At the HSE06 level, La<sub>6</sub>TcO<sub>12</sub> in #148 shows a calculated band gap of 1.6 eV. At the r²SCAN+rVV10 level, AsS<sub>2</sub> in #2 shows an elastic constant (C11) of 28.1 GPa, an elastic constant (C12) of 7.1 GPa, an elastic constant (C13) of 7.5 GPa, an elastic constant (C22) of 20.1 GPa, an elastic constant (C23) of 10.8 GPa and an elastic constant (C33) of 60.1 GPa. According to r²SCAN shifted to the HSE06 gap, Na<sub>2</sub>PdO<sub>2</sub> in #36 has a refractive index at long wavelengths of 2.00, an electronic permittivity of 3.99, a refractive index at 589 nm of 2.07, a birefringence at long wavelengths of 0.216, a birefringence at 589 nm of 0.237 and a Abbe number of 19. At the HSE06 level, Ra6NpO8 in Fm-3m shows a calculated least direct gap of 0.51 eV.